DFT results

When Sn substituting for Al in MnAl2Si in P63/mmc (1 in 16) is calculated with mBEEF (remark: doubtful: it includes the strain energy of another functional's geometry), the substitution energy is 1.12 eV.
We ran HSE06 on the tantalum oxide Ta2O5 in Pmmn, orthorhombic and found that its calculated widest band gap in the vicinity of the Fermi level is 3.902 eV and its calculated energy gap between occupied and unoccupied states is 3.902 eV. Measurements on Ta2O5 (phase not stated) find a band gap of 4.2 eV (300 K).